According to r2SCAN, the AgRuO4 (001) surface (I41/a, No. 88) (2 O termination above AgRu, pattern: 2 of 2 that end so) has an outer atoms move out from slab middle (O) of 0.08 Å.

At the r2SCAN with HSE06 band edges level, F on O's site in Ba2MgB6O12 (R-3) (site 18f at 0.01 0.77 0.08, in the growth that favours it most) shows a formation energy with Fermi level at valence band top (charge +1) of -2.36 eV, a formation energy with Fermi level at valence band top (charge 0) of 2.87 eV and a formation energy with Fermi level at valence band top (charge -1) of 7.55 eV.

At the r2SCAN with HSE06 band edges level, antisite gallium on the calcium sublattice in CaGa4O7 (C2/c, No. 15) (defect formation energy minimized over growth conditions) (remark: further charges may be stable) shows a formation energy with Fermi level at valence band top (charge +1) of -1.77 eV and a formation energy with Fermi level at valence band top (charge -1) of 6.46 eV.

According to r2SCAN+U, Co and Ti on each other's sites in CoTi2O2(PO4)2 (P21/c) (charge: 0) has an energy to exchange two nearby atoms of 1.70 eV.

At the r2SCAN level, the (001) surface of Ba3Ga2N4 (Pnna) (ending in 3 Ba over 2 N, from the bulk band edges) shows an electron affinity of 0.0 eV.

According to r2SCAN+rVV10 with HSE06 band edges, a europium-on-zinc substitution in ordered ZnTe0.5Se0.5 (Cm, No. 8) (2a position (0.75, 0, 0.22), optimal growth conditions for forming this defect) (remark: further charges may be stable) has a formation energy with Fermi level in mid gap of 1.52 eV.

According to r2SCAN with HSE06 band edges, an oxygen self-interstitial in α-tellurium dioxide (defect formation energy minimized over growth conditions) (remark: further charges may be stable) has a formation energy with Fermi level in mid gap of 1.48 eV.

According to r2SCAN, the BaCaMgF6 (10-12) surface (P-31c, No. 163) (F termination above 2 F) has a filled surface states above valence top of 0.76 eV and a tensile surface stress averaged over directions of 0.6 N/m.

At the HSE06 level, V on Mg's site in Mg3TeSe2 (Cc) (site 4a at 0.03 0.41 0.02) shows a transition level above valence band (+1/0) of 1.31 eV and a transition level below conduction band (+1/0) of 1.93 eV.

According to r2SCAN, the (010) face of BiInO3 (bismuth indate) (Pnma, No. 62) (half a layer of BiO termination above O, from the bulk band edges) has an electron affinity of 2.1 eV.

According to r2SCAN with HSE06 band edges, antisite vanadium on the copper sublattice in sulvanite-type copper vanadium selenide (defect formation energy minimized over growth conditions) (remark: further charges may be stable) has a formation energy with Fermi level in mid gap of 1.22 eV.

At the HSE06 level, the Cd2GeSiAs4 (001) surface (I-4, No. 82) (half a layer of As termination above CdGe, from the bulk band edges) shows an ionization potential of 5.3 eV.